Simulation summary

With DD-PBE0 on HSE06 geometries, we obtain for the point defect Os_Zr in monoclinic ZrO₂ (P2₁/c, no. 14) (charge +1, spin 3/2, about C1 symmetry, nucleus: Os with 6 O at 1.90 to 2.04 Å, part of the defect and with the most spin) (remark: transition-metal guests' couplings missed their lab check; much of the isotropic part may be the PAW potential's error; the PAW potential made test molecules' isotropic parts too large; the orbital term is left out, and may be large; the isotropic part lacks core polarization) an isotropic part of the ¹⁸⁹Os hyperfine tensor of -316 MHz. With PBEsol on HSE06 geometries, we obtain for the point defect Os_Hf in baddeleyite-type HfO₂ (charge 0, spin 1, about C1 symmetry, nucleus: Os with 6 O at 1.94 to 2.17 Å, part of the defect and with the most spin) (remark: transition-metal guests' couplings missed their lab check; much of the isotropic part may be the PAW potential's error; the PAW potential made test molecules' isotropic parts too large; the orbital term is left out, and may be large; the isotropic part lacks core polarization) an isotropic part of the ¹⁸⁹Os hyperfine tensor of -170 MHz.